Simulation summary

DFT-PBEsol gives tetragonal SrScIn [P4/nmm, tetragonal] a formation energy of -0.3 eV per atom.